One impact of a neutral 25 eV Ne atom on F-passivated 2×1 Si(100) surface with each dimer atom capped by a single F (normal incidence, aimed 0.1 Å from the highest Si atom, on a line passing 0.59 Å from an F 1.5 Å above the top and 0.10 Å from an Si at the top, slab at 0 K, depths below the host's highest atom, negative above it) was studied in r2SCAN molecular dynamics (remark: one trajectory, not a mean), where its depth of the projectile (at 32.2 fs) equals -1.68 Å, its depth of the projectile (at 48 fs) equals -1.51 Å, its depth of the projectile (at 81 fs) equals -1.77 Å, its depth of the projectile (at 97.9 fs) equals -2.00 Å, its depth of the projectile (at 119.4 fs) equals -2.44 Å and its depth of the projectile (at 158.4 fs) equals -3.54 Å.
One impact of a neutral 25 eV Ar atom on α-cristobalite SiO2(101) with 4.9 Si–H groups/nm² (normal incidence, aimed 0.1 Å from the highest Si atom, on a line passing 0.68 Å from an H 1.3 Å above the top and 0.10 Å from an Si at the top, slab at 0 K, depths below the host's highest atom, negative above it) was studied in r2SCAN molecular dynamics (remark: one trajectory, not a mean), where its depth of the projectile (at 51.2 fs) equals -1.10 Å, its depth of the projectile (at 78.4 fs) equals -1.66 Å and its depth of the projectile (at 103.8 fs) equals -2.24 Å.
One impact of a neutral 15 eV Ar atom on initially bare W(110), after adding 14.2 F per nm² (incident along the normal, on a line that passes 1.68 Å from F 1.6 Å above the top and 1.37 Å from F 1.3 Å above the top, slab at 0 K, depths below the host's highest atom, negative above it) was studied in r2SCAN molecular dynamics (remark: one trajectory, not a mean), where its depth of the projectile (at 71.4 fs) equals -1.61 Å, its depth of the projectile (at 87 fs) equals -2.17 Å, its depth of the projectile (at 101.1 fs) equals -2.80 Å, its depth of the projectile (at 114.6 fs) equals -3.43 Å and its depth of the projectile (at 127.9 fs) equals -4.06 Å.